First-principles data

beta-Ga2O3 (C2/m), Cd on Ga's site, octahedral Ga site, charge -1 | DFT-HSE06 | shortest Cd–O interatomic distance: 2.15 Å | k_stretch(Cd–O) for the nearest O: 7.3 eV/Å² | Cd–O distance (2nd to 3rd nearest O atoms): 2.18 Å | Cd–O stretching force constant for the 2nd to 3rd nearest O atoms: 6.5 eV/Å² | interatomic distance r(Cd–O) to the 4th closest O atom: 2.27 Å | bond-stretching force constant k between Cd and its 4th closest O atom: 4.1 eV/Å²